{"formula": "Y5SbBi4", "sg": "I4/m", "case": "(100) surface, 9.8 Å film", "xc": "DFT-HSE06", "computed band gap [eV]": 0.22}
{"formula": "silver copper fluoride AgCuF6", "sg": "R-3", "case": "(10-10) slab, 4.5 Å thick film", "xc": "vdW-DF-C09", "net spin moment [μ_B/atom]": 0.00}
{"formula": "MgTiF6", "sg": "R-3", "case": "Ga substituting for Ti, 1 in 4", "xc": "DFT-r2SCAN", "remark": "doubtful: the cells may differ in a second way, such as a distortion that only some of them made, so their differences needn't come from the stated change", "relative change in volume per atom [%]": -5.612}
{"formula": "WSi5C5N", "sg": "P1", "case": "intermediate defect pair", "xc": "DFT-HSE06", "DOS within ~0.4 eV of E_F [states/eV per atom]": 0.314}